First-principles data

Co₂TiSi₂ (I4/mmm, #139) | PBEsol | average DOS within approximately ±0.2 eV of the Fermi level 0.539 states/eV per atom | isotropic shear modulus μ (Hill approximation) 97.92 GPa | E_VRH 251.8 GPa | elastic stiffness constant C11 297.7 GPa | elastic stiffness constant C12 143.0 GPa | elastic stiffness constant C13 131.3 GPa
YScTi₄Co₂ (Pm, #6), at 10 GPa | LDA (remark: doubtful: the average over energy may be far from the value at the Fermi level itself, and can even change the other way) | average DOS within approximately ±0.2 eV of the Fermi level 1.197 states/eV per atom
1T-VS2 (P-3m1), at 3 GPa | vdW-DF-cx | average DOS within approximately ±0.2 eV of the Fermi level 0.703 states/eV per atom | Fermi velocity averaged over the Fermi surface 3.306 10⁵ m/s
B2 CoGa (Pm-3m), +1.5% biaxial strain in the (111) plane, other dimensions held | r2SCAN | average DOS within approximately ±0.2 eV of the Fermi level 0.654 states/eV per atom | Fermi velocity averaged over the Fermi surface 2.543 10⁵ m/s | strain energy per atom 7.503 meV per atom | ⟨σ∥⟩ (tension positive) 6.655 GPa
CoNi₂Li (P4/mmm, #123) | MS1 | average DOS within approximately ±0.2 eV of the Fermi level 0.752 states/eV per atom | Fermi velocity averaged over the Fermi surface 3.302 10⁵ m/s | spin polarisation of the electronic states near the Fermi level -64.37 % | maximum site-projected spin moment 1.932 Bohr magnetons
MoRh₂Pt (Pmm2, #25), +2.25% uniaxial strain along [010] | r2SCAN | average DOS within approximately ±0.2 eV of the Fermi level 1.051 states/eV per atom | Fermi velocity averaged over the Fermi surface 3.702 10⁵ m/s | strain energy per atom 8.242 meV per atom | uniaxial stress σ (positive in tension) 8.005 GPa
CaRh₃Ge₂ (P6/mmm, #191), -3% uniaxial strain along [0001] | HISS (remark: doubtful: differences from other cells or methods may come from unequal k-meshes, smearings or other settings) | average DOS within approximately ±0.2 eV of the Fermi level 0.230 states/eV per atom
Mo₂ZnN (P6₃/mmc, #194) | MS0 | average DOS within approximately ±0.2 eV of the Fermi level 0.348 states/eV per atom
Ca₂Cu₅Al₂ (P4/mmm, #123) | rSCAN (remark: doubtful) | average DOS within approximately ±0.2 eV of the Fermi level 0.477 states/eV per atom
Co₃Ni₂Si₅ (P4/mmm, #123) | r2SCAN | average DOS within approximately ±0.2 eV of the Fermi level 0.362 states/eV per atom | spin polarisation of the electronic states near the Fermi level -41.53 % | maximum site-projected spin moment 0.907 Bohr magnetons
NiAuSn (I4/mmm, #139) | LDA | average DOS within approximately ±0.2 eV of the Fermi level 0.668 states/eV per atom
Ti₅Ru₃ (P4/mmm, #123), +2.4% biaxial strain in the (100) plane, other dimensions held | r2SCAN | average DOS within approximately ±0.2 eV of the Fermi level 0.748 states/eV per atom | strain energy per atom 23.41 meV per atom | ⟨σ∥⟩ (tension positive) 9.768 GPa